Computed values

Formula; System; Method; Remark; Result
an isolated pair of neutral Li and Cd atoms; lowest electronic state found, relative to the separate atoms; scalar-relativistic CCSD(T); not checked against measurements; "interaction energy (1.4 Å apart) 7.639 eV; interaction energy (1.5 Å apart) 5.592 eV; interaction energy (1.6 Å apart) 4.132 eV; interaction energy (1.8 Å apart) 2.316 eV; interaction energy (2 Å apart) 1.178 eV; interaction energy (2.2 Å apart) 0.532 eV"
pair of neutral Ne and Mn atoms in vacuum; lowest electronic state found, relative to the separated-atom limit; scalar-relativistic PBE0; not checked against measurements; "interaction energy (0.125 Å apart) 12095.1 eV; interaction energy (0.15 Å apart) 8751.6 eV; interaction energy (0.2 Å apart) 4979.8 eV; interaction energy (0.25 Å apart) 3105.0 eV; interaction energy (0.3 Å apart) 2086.8 eV; interaction energy (0.35 Å apart) 1468.6 eV"